Simulation summary

Bi4As4Se8Te3S [Pm, No. 6] | SCAN0 (remark: doubtful: it includes the strain energy of another functional's geometry) | enthalpy of mixing ΔH_mix from the R-3m end members BiAsSe2Te and BiAsSe2S -4.481 meV/atom